Simulation summary

Hg4NaSbTe3 in P-43m / r2SCAN+rVV10 / net magnetic moment μ: 0.00 μ_B/atom
Ni2TiSiO6 in R3 / r2SCAN+U / theoretical lowest direct bandgap: 3.49 eV
Rh2TeO6 in P-31m / r2SCAN+rVV10 / mass per unit volume: 6.72 g/cm³ / energy above the convex hull of competing phases: 78 meV atom⁻¹ / crystal binding energy relative to isolated atoms: 4.44 eV atom⁻¹
vanadium phosphorus trisulfide in R-3 / r2SCAN+rVV10 / mass per unit volume: 3.08 g/cm³ / energy above the convex hull of competing phases: -41 meV atom⁻¹ / crystal binding energy relative to isolated atoms: 4.33 eV atom⁻¹
YRhZn intermetallic in Pnma / r²SCAN / ΔEf: -0.75 eV atom⁻¹
lithium niobium oxide Li5NbO4 in P63/mmc / r²SCAN / mass per unit volume: 3.35 g/cm³ / energy above the convex hull of competing phases: 286 meV atom⁻¹ / crystal binding energy relative to isolated atoms: 4.51 eV atom⁻¹
bismuth indium telluride Bi2InTe3 in P-3m1 / r2SCAN+rVV10 / net magnetic moment μ: 0.00 μ_B/atom
gallium ruthenium oxide GaRuO3 in P21/c / r²SCAN / volume: 10.0 A^3/atom
CsCl-type thorium nitride / r²SCAN / G-modulus: 91 GPa / modulus of elasticity: 232 GPa
mercury manganese fluoride HgMnF4 in I41md / r²SCAN / ΔEf: -2.23 eV atom⁻¹
cobalt hafnium oxide CoHf2O5 in P21/m / r2SCAN+U / ΔEf: -3.21 eV atom⁻¹
tungsten iridium silicide WIr3Si4 in Pm / r²SCAN / ΔEf: -0.49 eV atom⁻¹
GeMn2Se5 in Pm / r2SCAN+rVV10 (remark: the magnetic order is undecided) / net magnetic moment μ: 0.77 μ_B/atom
magnesium tin oxide Mg3SnO5 in C2/m / r²SCAN / volume: 10.9 A^3/atom
beryllium difluoride in P42/m / r2SCAN0 / ΔEf: -3.59 eV atom⁻¹; vs experiment: BeF2 (phase not stated): formation enthalpy = -1026.8 kJ/mol (298 K)
cesium titanium niobium telluride Cs2Ti2NbTe5 in P-6m2 / r²SCAN (remark: the magnetic order is undecided) / net magnetic moment μ: 0.00 μ_B/atom
Ni4Pd3Cu intermetallic in P4/mmm, (001) surface plane / r²SCAN / γ_surf: 1.75 J/m²
BCoTe3 in P-3m1 / r2SCAN+rVV10 / net magnetic moment μ: 0.00 μ_B/atom
calcium magnesium iron oxide Ca4MgFe8O17 in C2 / r2SCAN+U (remark: the magnetic order is undecided) / maximum magnetic moment on an individual atom: 3.98 Bohr magnetons / spontaneous magnetization: 0.33 T / energy by which FM order is favored over the best competing order: -86 meV per magnetic atom
Br2CaO6 in P-3 / r2SCAN+rVV10 / ΔEf: -0.72 eV atom⁻¹; vs experiment: Br2CaO6 (phase not stated): formation enthalpy = -0.7898 eV/atom (298.15 K)
Cu2F2O in C2/c / r2SCAN+rVV10 / net magnetic moment μ: 0.00 μ_B/atom
AsGaN4Zn2 in I-42m / HSE06 / theoretical lowest direct bandgap: 2.62 eV
B14Ca2Hf7O42Sr5 in P-1 / PBE0 / volume: 11.9 A^3/atom
double perovskite Cl6Cs2InSb / r²SCAN / mass per unit volume: 3.39 g/cm³ / energy above the convex hull of competing phases: 130 meV atom⁻¹ / crystal binding energy relative to isolated atoms: 2.97 eV atom⁻¹
cadmium molybdenum telluride CdMoTe2 in R-3c / r2SCAN+rVV10 / volume: 28.4 A^3/atom
indium oxide In3O5 in Cmcm / r²SCAN / theoretical electronic band gap: 1.03 eV
wurtzite-derived Mg2N3Sb in Cmc21 / r2SCAN+rVV10 / G-modulus: 64 GPa / modulus of elasticity: 164 GPa
YbFO in R3c / HSE06 / HSE06 mean altermagnetic band splitting: 0.041 eV
C21N in P-1 / r2SCAN+rVV10 / ΔEf: 0.04 eV atom⁻¹
hafnium telluride Hf2Te in P-3m1 / r2SCAN+D4 / mass per unit volume: 11.38 g/cm³ / energy above the convex hull of competing phases: 173 meV atom⁻¹ / density of states at the Fermi level: 0.37 per eV per atom
BFe3Si4 in I4/mcm / r2SCAN, harmonic / min ω_opt(Γ) (r2SCAN, < 0 if imaginary): 68 cm-1 / ω_max(Γ) (r2SCAN, no LO-TO splitting): 594 cm-1 / minimum r2SCAN phonon frequency at cell-doubling zone-boundary points (negative if imaginary): 7 cm-1 / largest imaginary phonon frequency (r2SCAN, given as negative, 0 if none): 0 cm-1 / phonon cutoff frequency from r2SCAN: 595 cm-1 / average phonon frequency (r2SCAN): 300 cm-1
strontium gold oxide SrAu2O4 in I41/a / HSE06 / theoretical lowest direct bandgap: 3.30 eV / theoretical band-gap energy (incl. SOC): 3.17 eV